Computed values

- ScZr2Au6 (C2/m), (010) surface, 15.3 Å film: HISS calculated band gap 0.00 eV